Computed values

crystal, symmetry, case, theory, result, experiment
Zn16Nb7SbN24, Pm, -, r2SCANh, volume 12.6 Å³/atom, -
rhombohedral RbPt2S3, "R-3m, rhombohedral", -, G0W0 from r2SCAN (with r2SCAN's spin-orbit coupling added), calculated smallest direct gap from G0W0 with spin-orbit coupling 2.15 eV; calculated difference between the direct and fundamental band gaps (G0W0+SOC) 0.00 eV, -
monoclinic Ba8Bi16O47S, "Cm, monoclinic", -, HSEsol, calculated electronic band gap 2.37 eV, -
beta-brass (CuZn), Pm-3m, (210) surface, r2SCAN+rVV10, vacuum work function 4.54 eV, -
tetragonal Cd3BeS4, "I-42m, tetragonal", -, QSGW, calculated electronic band gap 3.63 eV, -
beta-tellurium trioxide, -, NM calculation, r2SCAN+U, ΔHf -1.04 eV atom⁻¹, "TeO3 (R-3c): formation enthalpy -348 kJ/mol, or -0.902 eV/atom (298 K)"
orthorhombic Ho3Te2, "Pnma, orthorhombic", -, r²SCAN, bulk modulus 69 GPa, -
monoclinic Zr8ON2, "C2/m, monoclinic", "neutral point defect Va_N, N-rich conditions", r²SCAN, formation energy E_f 4.50 eV, -